Simulation summary

Crystal  Symmetry  Case  Functional  Remark  Result
a-InGaZnO4 model prepared by cooling at 3 K/ps  -  O atom (bonded to 1 In and 3 Zn; 3.44 Å from the defect) at interstitial H (charge +1; as a hydroxyl; nearest metals Ga at 2.3 Å, Ga at 2.6 Å, In at 2.8 Å, Zn at 2.9 Å and In at 3.0 Å)  LAK on r2SCAN geometries  such values missed their lab check; a learned potential made the glass; includes a lasting rearrangement of the glass  nuclear quadrupole coupling constant C_Q of ¹⁷O -2.16 MHz
the reactant complex of the gas-phase protolysis Sn(CH3O)Cl + CH3OH → Sn(CH3O)2 + HCl  -  singlet  ωB97X-D3(BJ)  -  entropy difference ΔS vs. free reactants (298 K, 1 bar) -151.8 J/(mol K); Hirshfeld charge of the first reactant fragment -0.15 e
anatase TiO2  I4_1/amd, #141  N on the O site adjacent to Mg on the Ti site, charge 0, C1 symmetry, atom: the defect's N, with 1 O and 2 Ti as neighbours  DFT-r2SCAN  -  Einstein wavenumber ν̃_E in the stiffest direction with the remaining atoms held fixed 745 cm^-1; Einstein wavenumber along the intermediate principal axis (all other atoms fixed) 664 cm^-1; Einstein-oscillator wavenumber ν̃_E for one atom vibrating along its axis of smallest force constant in an otherwise rigid lattice 233 cm^-1
pristine (10-10) surface of wurtzite ZnO  -  ordered monolayer of the thiol C6HF5S (R-SH → RS* + H*, R = pentafluorophenyl, H* on a surface anion)  rev-vdW-DF2  this kind of calculation missed its lab check  energetically most favorable coverage on a per-molecule basis (out of 2.39, 2.98 and 3.98) 2.98 molecules/nm²
HfB2  P6/mmm, #191  Nb on the Hf site  RPBE on r2SCAN geometries  not checked against measurements; may not be converged with the cell's size  Nb impurity formation energy, referenced to bulk Nb and bulk Hf 0.76 eV
amorphous GaZnO_x (Ga/Zn = 2/1)  -  nearest metal to an H on metal at an O vacancy holding one H (charge +1)  r2SCAN ΔSCF  not checked against measurements; a learned potential made the glass; without the cell's charged background, about 0.2 eV higher per unit of positive charge; some sites include a lasting rearrangement of the glass  average Ga 2p binding energy shift for 23 sites occupied by Ga, with respect to the Ga average in the defect-free film 0.06 eV; Ga 2p CLS (min. of 23 Ga sites, site BE minus average Ga BE in the defect-free film) -0.98 eV; Ga 2p core-level binding energy shift relative to the Ga average in the defect-free film (maximum over 23 sites where the atom is Ga) 0.63 eV; ΔEB(Ga 2p) averaged over the 18 sites with a first coordination shell of 3 O and 1 H, measured from the mean Ga value in the film without defects 0.13 eV; ΔEB(Ga 2p) averaged over the 5 sites with a first coordination shell of 4 O and 1 H, measured from the mean Ga value in the film without defects -0.20 eV
reaction 2 MoOCl4(g) + 9/2 H2(g) + NH3(g) → Mo2N(s) + 8 HCl(g) + 2 H2O(g)  -  -  r2SCAN+rVV10//rev-vdW-DF2  this method missed its lab check, putting depositions too far uphill  ZPE-uncorrected reaction energy (electronic energies only) 1.26 eV; reaction free energy at 200 °C with each gas at 1 bar -0.52 eV; reaction free energy at 300 °C with each gas at 1 bar -0.91 eV; reaction free energy at 400 °C with each gas at 1 bar -1.28 eV
4H-SiC  -  F in an interstitial position adjacent to Sc on the Si site, 4H polytype, charge +1, spin 1/2, on the quasi-cubic site of Si, about Cs symmetry, nucleus: Si with 4 C at 1.86 to 1.89 Å, 4.47 Å from the atom with the most spin, mean of 2 alike  PBEsol on HSE06 geometries  -  atomic spin population (Voronoi partitioning) 0.011 electrons
cubic BAs  F-43m, #216  B vacancy adjacent to C on the As site, charge-state-specific ground-state geometry  DFT-HSE06  the spin is unsure; not checked against measurements  ε(0/-1) − E_VBM at ΔV/V = -1.5% (hydrostatic) 0.620 eV; ε(0/-1) − E_VBM at ΔV/V = +1.5% (hydrostatic) 0.614 eV; charge transition level ε(0/-1) relative to the VBM at -2% biaxial strain in the (001) plane, most favorable defect orientation 0.527 eV; charge transition level ε(0/-1) relative to the VBM at +2% biaxial strain in the (001) plane, most favorable defect orientation 0.426 eV; defect level E(0/-1) − Ev in the most stable orientation, uniaxially stressed along [110] to -1% strain 0.534 eV; defect level E(0/-1) − Ev in the most stable orientation, uniaxially stressed along [110] to +1% strain 0.558 eV
a shorted capacitor of tetragonal (P4mm) PbTiO3 (001) on SrO-ended SrRuO3(001) and under Pd(001)  -  17 cation planes thick, ending in TiO2, cubic perovskite SrRuO3 and fcc Pd strained to fit the film, abrupt single-domain model, at the bottom electrode  LDA on r2SCAN+rVV10 geometries  the same calculation in r2SCAN+rVV10 missed its lab check; sensitive to spin; a band edge is near the Fermi level in r2SCAN+rVV10, so carriers may spill into the film; carriers spilled into the film in r2SCAN+rVV10, so barriers and fields reflect a pinned band edge, not the interface; includes any change in the interface's bonding  ferroelectric modulation of the electron barrier height (polarisation away from minus towards the electrode) 1.41 eV
diamond cubic Si  Fd-3m  Sb on Si's site next to Te on Si's site, net spin 0 μB at charge +1 and 1 μB at charge 0  DFT-HSE06  it has rearranged away from the named sites; depends on the cell's size  donor level (+1/0) above Ev 1.06 eV; donor level (+1/0) below Ec 0.08 eV
an extra Rh atom in hydrogenated amorphous silicon, with 10% H  -  charge +1, Fermi level at mid-gap, mean over cells' lowest sites  PBEsol on r2SCAN geometries  not checked against measurements; a learned potential made the glass; the glass settled further in some cells  formation energy in the Rh-rich limit (bulk Rh reference) -1.45 eV; solution energy referenced to the isolated Rh atom -8.13 eV
decomposition of chemisorbed or physisorbed SiH2N(CH3)2 to surface-bound SiHN(CH3)2 and H on Co/Si-terminated CoSi2(110)  -  -  harmonic transition-state theory on optB88-vdW//rev-vdW-DF2  the same calculation in rev-vdW-DF2 missed its lab check on barriers  common logarithm of the rate constant of the back reaction in s⁻¹ per site, at 300 °C and unit coverages 12.3
(Al,Mo)-codoped HfO2 in the non-polar Pbcn phase, with Al on 12.5% and Mo on 6.25% of cation sites  -  fully relaxed Hf26Al4Mo2O64 supercell, one special quasi-random structure  DFT-PBEsol  not checked against measurements  shortest axis of the pseudocubic unit cell 4.840 angstrom; middle pseudocubic lattice parameter 5.126 angstrom; longest pseudocubic lattice parameter 5.658 angstrom
P21/c Hf0.5Zr0.5O2 with 6.25% of the cations replaced by Y and 6.25% by P  -  fully relaxed Hf14Zr14Y2P2O64 supercell, one special quasi-random structure  r2SCAN+rVV10  -  CN_eff(Y) 6.0; mean bond distance of Y to its bonded neighbours 2.234 angstrom; CN_eff(Hf) 6.4; mean bond distance of Hf to its bonded neighbours 2.114 angstrom; CN_eff(Zr) 6.5; mean bond distance of Zr to its bonded neighbours 2.135 angstrom
decomposition of chemisorbed or physisorbed SiHCl3 to surface-bound SiHCl2 and Cl on Si/Ti-terminated Ti5Si3(0001)  -  -  optB88-vdW//rev-vdW-DF2  not checked against measurements; the program warned about an electronic state  reaction energy E_rxn, non-interacting separate adsorbates -1.89 eV
alpha-Al2O3  R-3c  Pt on Al's site, charge 0, spin 1/2, about C1 symmetry, nucleus: O with 3 Al at 1.81 to 1.96 Å and 1 Pt at 2.19 Å, 2.19 Å from the atom with the most spin  DFT-HSE06  -  net p-electron spin within the atom's projector augmented-wave sphere 0.129 electrons
shorted MIM capacitor with a wurtzite Al0.67Sc0.33N(0001) dielectric and W(110) electrodes  -  10 cation monolayers, alloy ordered with zigzag chains of the minor cation, misfit taken up by straining the bcc W, atomically abrupt interfaces, no domain walls  RPBE on r2SCAN+rVV10 geometries  the same calculation in r2SCAN+rVV10 missed its lab check; includes any change in the interface's bonding  ferroelectric modulation of the electron barrier height (polarisation away from minus towards the electrode) -0.50 eV
α-quartz SiO2  P3221  Zr on Si's site next to a vacancy of O, net spin 0 μB at charge +2 and 1 μB at charge +1, in a metastable form at charge +1  DD-r2SCAN  it has rearranged away from the named sites; one charge is never the lowest (negative U); an unsure charge correction; such values missed their lab check  vertical PL energy, conduction band electron captured by the defect at q = +2 2.39 eV; vertical photoionisation energy for electron release from charge state +1 5.82 eV; vertical photoluminescence energy for hole capture at charge +1 4.76 eV; Franck-Condon photoionization energy for hole release from charge +2 8.19 eV
chd* → cyclo[CH2CHCHCHCHCH]* + H* on Ir(111) with 2.9 PF3 nm⁻² preadsorbed  -  1.03 nm² cell, chd: 1,3-cyclohexadiene  harmonic transition-state theory on RPBE//rev-vdW-DF2  may be too fast, as any rise to the separated fragments isn't counted  log10 kf(200 °C) in s⁻¹ 5.9; log10 kf(300 °C) in s⁻¹ 7.2; log10 kf(400 °C) in s⁻¹ 8.1
clean (-111)-oriented slab of monoclinic HfO2  -  etch step *HfCl + HCl(g) → *HfCl-Cl + H (on 1 O), where Cl is shared with Hf (HCl splitting its H-Cl bond; once the site has reacted with 1 HCl), in-plane supercell area: 1.31 nm2  r2SCAN+rVV10  not checked against measurements; other bonds change too; the product isn't quite the equation's  energy of the product relative to the separated reactants -1.05 eV
(0001) surface of β-Si3N4 covered with NH2 (6.0 nm⁻²) and NH (6.0 nm⁻²)  -  reaction N-H* + SiMe2Cl2 → N-SiMe2Cl* + HCl (first ligand exchange), computational cell spanning 1.50 nm^2  RPBE//r2SCAN+rVV10  not checked against measurements; other bonds change too  reaction energy from separated reactants to separated products 0.72 eV; energy of reaction with all products still adsorbed, relative to the isolated reactants 0.20 eV; ΔE for desorption of the volatile product 0.51 eV
aqueous cleavage of the Ga-N bond of Ga(OH)2(H2O)-NHGa(OH)2(H2O) (a cluster model of GaN) by NH2OH (by its O)  -  plus 3 explicit H2O, etchant conc. 1 M, route beginning with attachment of the incoming group to the metal  PBE0-D3(BJ)/SMD//B3LYP-D4  this method missed its lab check; includes the metal's uptake of water; the metal may hold too few waters; forms with a further bridge, which can be much lower, were left out  Gibbs free energy of the first transition state (Ga-O bond formation) relative to the separated reactants at 25 °C 20.6 kJ/mol
the reaction BH3* → BH2* + H* on Mo(110) precovered with 10.7 O per nm²  -  1.12 nm² cell  RPBE//rev-vdW-DF2  not checked against measurements; the layer rearranges into a higher form than its reference, and a lower one may exist; the layer rearranges into a lower form than its reference; the layer has a lower arrangement that the search missed  reaction energy E_rxn, non-interacting separate adsorbates -0.11 eV